Computed values

compound & space group & method & avg. Bader charge (Pb) [e] & avg. Bader charge (Hf) [e] & avg. Bader charge (S) [e] \\
\hline
Pb2HfS4 & Pbam & r2SCAN+rVV10 & 1.11 & 2.27 & -1.12 \\